Computed values

SevenNet-l3i5+D3(BJ) (machine-learned potential) run on Na2TaBiO6 (space group R3) finished: average volume per atom = 13 Å^3/atom
SevenNet-0 (machine-learned potential) run on ScHfNbO6 (space group P-31c) finished: average volume per atom = 12 Å^3/atom
DFT-r2SCAN run on MgAg2SiS4 (space group P-42m) finished: average volume per atom = 22 Å^3/atom
DFT-HSE06 run on FrNiH (space group Cmcm) finished: average volume per atom = 25 Å^3/atom
r2SCAN+SOC run on CoAl (space group P213) finished: average volume per atom = 12 Å^3/atom
DFT-PBEsol run on Mg4RhPd2Au (space group R-3m), uniaxial strain ε = +2% along [0001] finished: average volume per atom = 16 Å^3/atom
DFT-PBEsol run on Ca6Mg3Ag2Au (space group Cmmm) finished: average volume per atom = 27 Å^3/atom
rSCAN run on Hf2WSi6 (space group C222) finished: average volume per atom = 15 Å^3/atom